- NaLiSe (P4$_{2}$/mmc): SCAN+rVV10 volume 22.1 Å³ per atom
- BaAuO$_{2}$ (C2/m): DFT-LDA volume 21.7 Å³ per atom
- CuAgB$_{2}$O$_{4}$ (C2): rVV10 volume 11.9 Å³ per atom
- ZnTiGa$_{2}$ (P4/mmm): DFT (PBEsol) volume 14.6 Å³ per atom
- LuZrTi2P2 (I4mm), -1.5% biaxial strain in the (001) plane: MACE-MPA-0 (machine-learned potential) volume 16.9 Å³ per atom
- Co$_{4}$HfNbSi$_{4}$ (Cmmm), +0.8% uniaxial strain along [100]: r2SCAN meta-GGA volume 12.9 Å³ per atom
- MoGe (P2$_{1}$3): r2SCAN-L volume 15.5 Å³ per atom
- BaAgS2 (P4/mmm): DFT (PBEsol) volume 25.0 Å³ per atom